Calculated properties

[HSE06 on r2SCAN geometries] InGaZnO4 (amorphous, low density, 5.24 g/cm³), H atom (of a hydroxyl; nearest O at 1.005 and 1.68 Å; its O has Ga at 1.88 Å (which has 4 O), Zn at 1.93 Å (4 O)) at interstitial H (charge +1; as a hydroxyl; nearest metals Ga at 2.5 Å, Zn at 2.5 Å, Zn at 2.9 Å, In at 3.1 Å and In at 3.4 Å) (remark: such values missed their lab check, which had only other elements; a learned potential made the glass): C_Q (e²qQ/h) of ²H = 0.183 MHz, ηQ = 0.14